According to r2SCAN+SOC, a neutral iridium-site vacancy (8-fold site) in Sn2Ir2Mg (Pmmn) (30-site supercell, all Δμ = 0 relative to the elemental phases) (remark: doubtful: it includes the strain energy of another functional's geometry) has a formation enthalpy of 0.96 eV.